First-principles data

Q: What does DFT-PBEsol give for PbSi4C (Imm2) (-1.2% uniaxial strain along [010])?
A: The volume per atom is 18.9 Å^3/atom.

Q: What does DFT (LDA) give for WHfMoO6 (P1) (remark: not the ground state; doubtful: it includes the strain energy of another functional's geometry)?
A: The formation enthalpy is -2.26 eV per atom.

Q: What does PET-OMat-S (machine-learned potential) give for ordered Mg0.25Zn0.5Hg0.25Te (Pm)?
A: The bulk elastic modulus is 37 GPa.

Task: estimate the MACE-MPA-0 (machine-learned potential) result for SrGaN (P4/nmm) (-1% strain applied along the [100] axis).
Answer: lowest zone-centre optic mode frequency (negative when imaginary) 64.10 cm-1